Formula & Symmetry & Case & Functional & Remark & Result \\
\hline
Rb2LiFeF6 & #164 & - & PBE & - & heat of formation -2.63 eV/atom \\
HfMg & P-6m2 & (11-20) surface, 9.1 Å film & PBE & - & mean distance to the closest neighbouring atom 2.950 Å; slab thickness between the outermost nuclei 7.807 Å; shortest interatomic distance 2.838 Å \\
TaWCN & #25 & neutral W-site vacancy (V(W)), 32-atom simulation cell & PBE & - & DOS within ~0.4 eV of EF 0.270 states/eV per atom \\
ThGa2 & #141 & substitutional Ge impurity at the Ga site (Ge(Ga)), +1.6% biaxial strain in the (001) plane, 1/20 doping & r2SCAN & doubtful & ΔE_sub 0.34 eV \\
InScO3 & R3c & - & PW91 & - & V/N 12.5 Å³ per atom \\
Hf2N2ClBr & #160 & neutral N-site vacancy (V(N)) (site 2 of 2), 24-atom simulation cell & vdW-DF-C09 & doubtful & net μ_spin per cell 0.000 Bohr magnetons; highest spin moment of any atom 0.000 Bohr magnetons \\
scheelite-type silver(I) perrhenate(001) slab & - & film 5.8 angstroms in thickness & PBE & - & electron affinity 5.17 eV \\
PtPdSi2(010) slab & #31 & film 16.6 angstroms in thickness & MACE-MPA-0 (machine-learned potential) & - & surface energy γ 1.48 J/m^2 \\